compound, symmetry, case, functional, remark, result, measured
TaThNaO5, "P4/nmm, no. 129", -, r2SCANh, -, calculated lowest direct bandgap 5.90 eV; calculated band gap including spin-orbit coupling 5.82 eV; ρ_calc 6.28 g cm⁻³; energy relative to the most stable decomposition products 113 meV atom⁻¹, -
SrRbCsSi4, "P2_13, no. 198", -, HSE, -, calculated lowest direct bandgap 2.33 eV; calculated band gap including spin-orbit coupling 2.33 eV, -
BiCsTe2, "R-3m, no. 166", -, HSE, -, calculated lowest direct bandgap 1.85 eV; calculated band gap including spin-orbit coupling 0.79 eV, -
TiBeN2, "P-4m2, no. 115", -, HSE, -, calculated lowest direct bandgap 3.89 eV, -
Ba2Li2Se3, "Pnma, no. 62", without spin polarization, r²SCAN, -, calculated lowest direct bandgap 2.22 eV, -
PbHgCs2, "Cmcm, no. 63", -, HSE, -, calculated lowest direct bandgap 0.71 eV; calculated band gap including spin-orbit coupling 0.77 eV, -
TiGa2S5, "P2_1/m, no. 11", -, r2SCAN+rVV10, -, calculated lowest direct bandgap 1.04 eV, -
WNb2O8, "Cm, no. 8", -, HSE, -, calculated lowest direct bandgap 3.62 eV, -
RuBiO4, "C2/c, no. 15", -, HSE, -, calculated lowest direct bandgap 1.56 eV, -
Li2SiTeO6, "R3, no. 146", -, HSE, -, calculated lowest direct bandgap 5.77 eV, -
ZnBaSbTe4, "Pnnm, no. 58", -, r2SCAN+rVV10, -, calculated lowest direct bandgap 0.94 eV, -
SrYO4B, "P-62m, no. 189", -, r²SCAN, -, calculated lowest direct bandgap 3.64 eV, -
MoHgS2, "R3m, no. 160", -, HSE, -, calculated lowest direct bandgap 0.12 eV, -
Cu9Mg8Fe3Sb4O27, Cm, -, r2SCAN+U, -, calculated lowest direct bandgap 1.05 eV, -
La2BN3, "P2_1, no. 4", -, r²SCAN, -, calculated lowest direct bandgap 2.08 eV, -
VTe, P63/mmc, -, HSE, -, calculated lowest direct bandgap 1.38 eV, -
Sn2CaO4, "Imma, no. 74", -, HSE, -, calculated lowest direct bandgap 2.70 eV, -
Fe2CaO4, "P2_1, no. 4", -, r2SCAN+U, -, calculated lowest direct bandgap 3.45 eV, "Fe2CaO4 (orthorhombic, Pnma): band gap 1.9 eV"
Ge3N4, "P-43m, no. 215", -, HSE, -, calculated lowest direct bandgap 3.16 eV; calculated band gap including spin-orbit coupling 3.16 eV, -
HgSc2S4, Fd-3m, -, HSE, -, calculated lowest direct bandgap 1.13 eV, -
Sn2Mn3Li4O9, "P6_3cm, no. 185", -, HSE, -, calculated lowest direct bandgap 2.30 eV; ρ_calc 4.83 g cm⁻³; energy relative to the most stable decomposition products 40 meV atom⁻¹, -
AgHoO2, "R-3m, no. 166", -, HSE, 4f levels left out, calculated lowest direct bandgap 4.34 eV, -
Ga2GeSi2Te3, P-3m1, -, HSE, -, calculated lowest direct bandgap 0.89 eV; calculated band gap including spin-orbit coupling 0.38 eV, -
ZnAg2I4, "I-4, no. 82", -, HSE, -, calculated lowest direct bandgap 3.16 eV, -
NbBiSe4, "P2_1/c, no. 14", -, r2SCAN+rVV10, -, calculated lowest direct bandgap 0.80 eV, -
Cr7Lu2N9, "C2/m, no. 12", -, HSE, -, calculated lowest direct bandgap 2.08 eV; ρ_calc 7.88 g cm⁻³; energy relative to the most stable decomposition products 64 meV atom⁻¹, -
RhLiS2, "P-3m1, no. 164", -, r2SCANh, -, calculated lowest direct bandgap 2.03 eV; ρ_calc 4.62 g cm⁻³; energy relative to the most stable decomposition products -23 meV atom⁻¹, -
WSeF2, "P3, no. 143", -, r2SCAN+U+rVV10, -, calculated lowest direct bandgap 0.10 eV, -
Pt3Sr2O8, "R-3m, no. 166", -, r2SCANh, -, calculated lowest direct bandgap 2.19 eV; ρ_calc 8.01 g cm⁻³; energy relative to the most stable decomposition products -26 meV atom⁻¹, -
chalcopyrite AlCuSe2, -, -, HSE, -, calculated lowest direct bandgap 2.33 eV; calculated band gap including spin-orbit coupling 2.28 eV, "band gap 2.67 eV (chalcopyrite, 298 K), band gap 2.7 eV (chalcopyrite, 298 K)"
Mn5Fe2S8, Aea2, -, HSE, -, calculated lowest direct bandgap 1.69 eV, -
V2ZrO6, "P2_1/c, no. 14", -, r2SCAN+U+rVV10, -, calculated lowest direct bandgap 1.13 eV, -